* Ga2GeMgN4 (Pmm2): GGA-PBEsol electron band mass 0.18 m₀
* Ag2B2SSe3 (C2): HLE17 electron band mass 0.21 m₀
* Br4MgPb (P2/m), two-dimensional crystal, 2 layers thick: HSE06+D3 electron band mass 0.37 m₀
* BGa2P3 (P3m1): r²SCAN (remark: doubtful) electron band mass 0.38 m₀
* In4SSe2Te (Pm): HSE06+D3(BJ) electron band mass 0.15 m₀
* B3N2P (I-4m2): GGA-PBEsol electron band mass 0.41 m₀
* Ca6GeN6Si (R3): vdW-DF3-opt2 electron band mass 1.17 m₀
* NaCl-type BaO: vdW-DF-C09 electron band mass 0.47 m₀; vs experiment: BaO (phase not stated): electron mass 0.59 m_e (600 K, Hall mobility)
* AlB4N4P (Cm): GGA-PBEsol (remark: doubtful) electron band mass 0.35 m₀
* NaS2Sb (C2/m): LAK electron band mass 0.30 m₀
* AsCa4Cs4PSb2 (I4mm): r²SCAN electron band mass 0.52 m₀
* BiInO4 (Cmmm): HSE electron band mass 0.14 m₀
* AsMgPSi (Cc): r²SCAN electron band mass 0.35 m₀
* Ga3SSeTe (Cm), two-dimensional crystal, thickness 1 layer: rVV10 electron band mass 0.17 m₀
* MgAg2TiS4 (I-4): mBJ (remark: doubtful) electron band mass 1.47 m₀
* Ga2MgSe2Te2 (P1): GLLB-SC electron band mass 0.21 m₀
* InSbSn2Te5 (Cmc21): rVV10 (remark: doubtful) electron band mass 0.24 m₀
* Ba2SnGeO6 (P21): MS2 electron band mass 0.44 m₀
* MoS6Te4W4 (Cm): r2SCAN+D3(BJ) electron band mass 0.80 m₀
* BaS2Sr2Te (Cc): r²SCAN (remark: doubtful) electron band mass 0.42 m₀
* LiH2N (C2/c), sheet, 2 layers: DFT-LDA electron band mass 0.58 m₀
* CdGeK2S3Se (Cm): DFT-LDA (remark: doubtful: the result may owe much to the strain of another method's geometry) electron band mass 0.26 m₀
* GeMg4O8Si (F-43m): AM05 electron band mass 0.36 m₀
* AlGaS3 (Cmc21), two-dimensional crystal, thickness 1 layer: HSEsol electron band mass 0.32 m₀
* scheelite-type O4ScV (I41/a): GGA-PBEsol (remark: doubtful) electron band mass 3.37 m₀
* SrH2S2 (P-3m1), sheet, 2 layers: HSEsol electron band mass 0.42 m₀
* CaCl4Mn (P2/m): rVV10 (remark: doubtful) electron band mass 2.23 m₀
* Br3KSr (Cmcm): r²SCAN electron band mass 0.37 m₀
* CsH3Na2 (Immm): HSE (remark: doubtful) electron band mass 0.50 m₀
* Ga3B5In4P8As4 (C2): r²SCAN electron band mass 0.36 m₀
* BiS6Sc3 (P21/m): r2SCAN+rVV10 electron band mass 1.14 m₀
* Al2As2Ga2InP3 (Cm): GGA-PBEsol (remark: doubtful) electron band mass 0.11 m₀